DFT results

| Formula | System | Functional | Remark | C 1s BE (vs. E_vac of the adsorbate-free surface, one-point calibration to experiment) [eV] |
|---|---|---|---|---|
| silanol-terminated SiO2 (α-cristobalite, (101) face) with 4.9 single ≡Si–OH sites per nm² | C atom (bonded to 3 H and Al; one of 4 alike) of intact adsorbed [AlMe2Cl]2, 0.61 nm⁻² coverage | PBEsol ΔSCF on r2SCAN+rVV10 geometries | its lab check passed, but had no case like this; partly dissociated, with a bond stretched by over 18% | 288.91 |
| pristine (101) facet of anatase TiO2 | C atom (bonded to 3 H and C; one of 2 alike) of intact adsorbed AlMe2(OiPr), 0.86 nm⁻² coverage | HSE06 ΔSCF on r2SCAN+rVV10 geometries | its lab check passed, but had no case like this | 289.77 |
| OH-terminated m-HfO2(001) (7.6 bridging OH nm⁻²) | C atom (in CHO2; bonded to H and 2 O) of reacted HCOOH (split into CHO2 (on Hf) and H (on O)), 0.95 nm⁻² coverage | HSE06 ΔSCF on r2SCAN+rVV10 geometries | its lab check passed, but had no case like this; other products may be lower; less sure, as electrons probably drifted into a level that the hole pulls down | 293.93 |
| bare alpha-Al2O3 (1-102) | C atom (bonded to 3 H and O) of intact adsorbed MeOH, 0.82 nm⁻² coverage | PBEsol ΔSCF on r2SCAN+rVV10 geometries | - | 291.97 |
| (0001)-oriented β-Si3N4 with surface concentrations of 6.0 × 10¹⁴ NH2/cm² and 6.0 × 10¹⁴ NH/cm² | C atom (in a molecule with no bond to the surface; bonded to H, 2 C and Zr; one of 5 alike) of intact adsorbed ZrCp(NMe2)3, 0.67 nm⁻² coverage | r2SCAN ΔSCF on r2SCAN+rVV10 geometries | its lab check passed, but had no case like this | 289.26 |